{"compound": "VGaMg2O6", "space_group": "R3, #146", "method": "GW (G0W0 from HSE06)", "calculated smallest valence-to-conduction band gap at the same k-point [eV]": 4.304}